Computed values

Q: What does HSE give for Al3AsP2 [I-4m2, no. 119]?
A: The atomic volume is 21.3 Å3/atom.

Q: What does r²SCAN give for SrLa2Nb2WO12 [C2/c]?
A: The atomic volume is 14.3 Å3/atom.

Q: What does r²SCAN+rVV10 give for TaOBr3 [P42/mnm]?
A: The atomic volume is 25.8 Å3/atom.

Task: estimate the r²SCAN result for AlTiTaO6 [P4_2nm, no. 102].
Answer: atomic volume 10.3 Å3/atom